DFT results

[r2SCAN+rVV10] In2SbTe2 (R-3m, No. 166): density = 5.68 g/cm³, energy above competing phases = 20 meV/atom, cohesive energy = 2.95 eV/atom
[r2SCAN meta-GGA] Ga4CrGe (C2/m, No. 12): density = 5.99 g/cm³, energy above competing phases = 52 meV/atom, cohesive energy = 3.16 eV/atom, states at Fermi level = 0.14 per eV per atom
[r2SCAN+U] CsFeO2 (P212121): density = 4.91 g/cm³, energy above competing phases = -110 meV/atom
[r2SCAN meta-GGA] NiGe4 (R-3m): density = 6.09 g/cm³, energy above competing phases = 93 meV/atom, cohesive energy = 4.05 eV/atom, states at Fermi level = 0.27 per eV per atom